crystal & space group & case & theory & remark & result \\
\hline
Mn2RuSn & F-43m & (110) surface, 4.3 Å film & r2SCAN meta-GGA & - & density of states within about 0.2 eV of the Fermi level 0.522 states/eV per atom; spin polarisation near the Fermi level 12.76 %; largest spin moment on one atom 3.971 μB \\
Y3Pt2PdIn2Sn & Amm2 & (010) surface, 19.9 Å film & DFT (PBEsol) & doubtful & density of states within about 0.2 eV of the Fermi level 0.570 states/eV per atom \\
CrAl (110) surface & No. 74 & 6.1 Å thin film & TASK & doubtful & density of states within about 0.2 eV of the Fermi level 0.462 states/eV per atom; spin polarisation near the Fermi level 4.99 %; largest spin moment on one atom 3.880 μB \\
Pt8Sn & No. 139 & - & HSE12s & - & density of states within about 0.2 eV of the Fermi level 0.769 states/eV per atom \\
Pt2Pd2Sn & C2/m & - & DFT-LDA & - & density of states within about 0.2 eV of the Fermi level 0.623 states/eV per atom \\
ZrTiAg (110) surface & No. 129 & 9.8 Å thin film & DFT (PBEsol) & - & density of states within about 0.2 eV of the Fermi level 1.312 states/eV per atom \\
HP-LaPdSn & - & - & HSE06 hybrid DFT & - & density of states within about 0.2 eV of the Fermi level 0.230 states/eV per atom \\
Hf2AlC MAX phase (10-10) surface & - & 5.6 Å thin film & DFT (PBEsol) & - & density of states within about 0.2 eV of the Fermi level 0.794 states/eV per atom \\
RuRhPtAl3 & Amm2 & (010) surface, 4.2 Å film & DFT (PBEsol) & - & density of states within about 0.2 eV of the Fermi level 0.629 states/eV per atom \\
Nb2W2Mo (010) surface & No. 42 & 4.5 Å thin film & r2SCAN meta-GGA & - & density of states within about 0.2 eV of the Fermi level 1.058 states/eV per atom \\
Ba2Cu6P3 (10-10) surface & No. 189 & 13.3 Å thin film & r2SCAN meta-GGA & - & density of states within about 0.2 eV of the Fermi level 0.196 states/eV per atom \\
Ta2NiAl3 (10-10) surface & No. 194 & 4.4 Å thin film & DFT-LDA & - & density of states within about 0.2 eV of the Fermi level 0.898 states/eV per atom \\
LaIrO4 (001) surface & No. 14 & 7.4 Å thin film & BLYP & - & density of states within about 0.2 eV of the Fermi level 0.595 states/eV per atom \\
MgSc2B6 & - & (10-10)-cut slab, t_film ≈ 14 Å, surface ∥ parent {11-20}_hex, Zr replacing the outermost Sc & DFT (PBEsol) & - & density of states within about 0.2 eV of the Fermi level 0.305 states/eV per atom \\
Ti2NbCN2 (110) surface & No. 107 & 4.3 Å thin film & HSE12+SOC & - & density of states within about 0.2 eV of the Fermi level 0.226 states/eV per atom \\
Ir3RhAl4 & I4/mmm & - & r2SCAN meta-GGA & - & density of states within about 0.2 eV of the Fermi level 0.271 states/eV per atom \\
Co5CuGa4 & P4/mmm & - & BEEF-vdW & - & density of states within about 0.2 eV of the Fermi level 0.715 states/eV per atom; spin polarisation near the Fermi level -47.26 %; largest spin moment on one atom 0.660 μB \\
ScCu2Si & No. 63 & - & r²SCAN+D3(BJ)-ATM & - & density of states within about 0.2 eV of the Fermi level 0.377 states/eV per atom \\
Mo2RuCu (110) surface & No. 99 & 9.0 Å thin film & HSE06 hybrid DFT & - & density of states within about 0.2 eV of the Fermi level 0.659 states/eV per atom \\
TaNb6Mo2 & No. 12 & - & HSE06 hybrid DFT & - & density of states within about 0.2 eV of the Fermi level 0.913 states/eV per atom \\
FePt3 (100) surface & No. 139 & 7.7 Å thin film & r2SCAN meta-GGA & - & density of states within about 0.2 eV of the Fermi level 0.931 states/eV per atom; spin polarisation near the Fermi level -31.87 %; largest spin moment on one atom 3.478 μB \\
FeCo4Ni (11-20) surface & No. 156 & 4.9 Å thin film & HSE12 & doubtful: the cells may differ in a second way, such as a distortion that only some of them made, so their differences needn't come from the stated change & density of states within about 0.2 eV of the Fermi level 0.187 states/eV per atom; spin polarisation near the Fermi level 35.15 % \\
Co2PtAl3 (101) surface & No. 123 & 10.7 Å thin film & r2SCAN meta-GGA & - & density of states within about 0.2 eV of the Fermi level 0.446 states/eV per atom \\
CoCuAl3 & R3m & - & DFT (PBEsol) & - & density of states within about 0.2 eV of the Fermi level 0.695 states/eV per atom; spin polarisation near the Fermi level -35.50 %; largest spin moment on one atom 0.927 μB \\